PET-OMat-S (machine-learned potential) run on Ca1 Cs2 S1 Te1 (Ima2, no. 46) finished: formation energy = -1.36 eV per atom
DFT-LDA run on Ge2 Pb4 S3 Se3 (C2/m, no. 12) (remark: doubtful: it includes the strain energy of another functional's geometry) finished: formation energy = -0.41 eV per atom
SCAN run on Al1 Pt2 Y1 (R-3m, no. 166) finished: formation energy = -1.38 eV per atom
r2SCAN meta-GGA run on Nb3 S8 W1 (R3m, no. 160) (remark: doubtful: it includes the strain energy of another functional's geometry) finished: formation energy = -1.14 eV per atom
DFT (PBEsol) run on L12 Pd3Au (Pm-3m) finished: formation energy = -0.05 eV per atom
SCAN run on Mo1 Pd1 Ti1 (P4/nmm, no. 129) (remark: doubtful: it includes the strain energy of another functional's geometry) finished: formation energy = -0.48 eV per atom
HSE06 hybrid DFT run on Al4 Rh1 (R-3m, no. 166) finished: formation energy = -0.40 eV per atom
r2SCAN meta-GGA run on Ag2 Ca1 Si4 Sr1 Zn2 (C222, no. 21) finished: formation energy = -0.34 eV per atom
DFT (PBEsol) run on MoPt (Pmma) finished: formation energy = -0.36 eV per atom
PET-MAD-S 1.6 (machine-learned potential) run on Ge3 Se2 Sn3 Te4 (C2/m, no. 12) finished: formation energy = -0.18 eV per atom
HSE06 hybrid DFT run on barium antimonate (BaSb2O6) (P4/mmm, no. 123) (remark: doubtful: it includes the strain energy of another functional's geometry) finished: formation energy = -1.68 eV per atom
r2SCAN meta-GGA run on Ga1 In4 N5 (I-4, no. 82) (remark: doubtful: two programs disagree under PBEsol) finished: formation energy = -0.18 eV per atom
r2SCAN meta-GGA run on C1 Ge4 Si1 Sn2 (Cm, no. 8) finished: formation energy = 0.35 eV per atom
SevenNet-l3i5 (machine-learned potential) run on B1 Ca1 Pd3 (P4mm, no. 99) finished: formation energy = -0.58 eV per atom
DFT-LDA run on MgSr2Al7 (P-4m2) finished: formation energy = -0.24 eV per atom
HSE06 hybrid DFT run on Al1 As3 B3 P1 (Pm, no. 6) finished: formation energy = -0.06 eV per atom
SCAN run on O5 Sr2 Y2 (C2/m, no. 12) (remark: doubtful: it includes the strain energy of another functional's geometry) finished: formation energy = -3.52 eV per atom
DFT-LDA run on Cs2 F6 Pb1 (P-3m1, no. 164) finished: formation energy = -2.64 eV per atom
r2SCAN meta-GGA run on Ag2 F6 Hg1 Mg1 (R-3, no. 148) finished: formation energy = -2.07 eV per atom
HSE06 hybrid DFT run on Cd1 Hg2 S5 Se1 Zn3 (Cm, no. 8) finished: formation energy = -0.68 eV per atom
PET-OMAD-S (machine-learned potential) run on Al2 As3 Ga2 P1 (Cmm2, no. 35) finished: formation energy = -0.39 eV per atom
HSE06 hybrid DFT run on Cd1 Mg1 Mo1 O6 Zn1 (R3, no. 146) (remark: doubtful: it includes the strain energy of another functional's geometry) finished: formation energy = -1.81 eV per atom
DFT-LDA run on Ti2MoPd3Ge3 (Amm2) finished: formation energy = -0.57 eV per atom
DFT-LDA run on NaIBr2 (P63/mmc) finished: formation energy = -1.23 eV per atom